Calculated properties

DFT-r2SCAN predicts that Cd₁₄GeTe₁₆ (space group Pmm2, orthorhombic) has a high-frequency dielectric constant of 8.14.
r2SCAN+U gives Ra3Mo2O9 (space group Cm) a high-frequency dielectric constant of 4.31, a frequency of the softest optical mode at the Brillouin-zone center of 4 cm^-1 and a maximum phonon frequency ω_max at Γ (with NAC) of 868 cm^-1.
DFT-HSE06 predicts that NiZnMgO₃ (space group P3m1, trigonal) has a high-frequency dielectric constant of 3.96, a frequency of the softest optical mode at the Brillouin-zone center of 134 cm^-1 and a maximum phonon frequency ω_max at Γ (with NAC) of 666 cm^-1.
DFT-HSE06 gives Sc₂Ba₃O₅F₂ (space group I4/mmm, tetragonal) a high-frequency dielectric constant of 3.42, a frequency of the softest optical mode at the Brillouin-zone center of 63 cm^-1 and a maximum phonon frequency ω_max at Γ (with NAC) of 752 cm^-1.
DFT-r2SCAN gives claudetite II (As₂O₃) a high-frequency dielectric constant of 3.57, a frequency of the softest optical mode at the Brillouin-zone center of 26 cm^-1 and a maximum phonon frequency ω_max at Γ (with NAC) of 852 cm^-1.
DFT-r2SCAN gives HfAl₂O₅ (space group Cmcm, orthorhombic) a high-frequency dielectric constant of 3.34, a frequency of the softest optical mode at the Brillouin-zone center of 52 cm^-1 and a maximum phonon frequency ω_max at Γ (with NAC) of 932 cm^-1.
DFT-r2SCAN predicts that ErCa₃LiO₅ (space group C2, monoclinic) has a high-frequency dielectric constant of 3.55, a frequency of the softest optical mode at the Brillouin-zone center of 79 cm^-1 and a maximum phonon frequency ω_max at Γ (with NAC) of 594 cm^-1.
DFT-HSE06 predicts that Ta₂HfZnO₈ (space group C2/c, monoclinic) has a high-frequency dielectric constant of 4.34, a frequency of the softest optical mode at the Brillouin-zone center of 66 cm^-1 and a maximum phonon frequency ω_max at Γ (with NAC) of 860 cm^-1.
HSE06, on the structure from r2SCAN+U+rVV10 predicts that La2CoHfO6 (space group P21/c) has a high-frequency dielectric constant of 4.38.
DFT-HSE06 gives Ta₂SrO₆ (space group Aea2, orthorhombic) a high-frequency dielectric constant of 3.73, a frequency of the softest optical mode at the Brillouin-zone center of 83 cm^-1 and a maximum phonon frequency ω_max at Γ (with NAC) of 922 cm^-1.
DFT-HSE06 gives palmierite-type Sr₃P₂O₈ a high-frequency dielectric constant of 2.88, a frequency of the softest optical mode at the Brillouin-zone center of 60 cm^-1 and a maximum phonon frequency ω_max at Γ (with NAC) of 1175 cm^-1.
DFT-HSE06 predicts that monazite-type LaAsO₄ (space group P2₁/c, monoclinic) has a high-frequency dielectric constant of 3.38, a frequency of the softest optical mode at the Brillouin-zone center of 76 cm^-1 and a maximum phonon frequency ω_max at Γ (with NAC) of 931 cm^-1.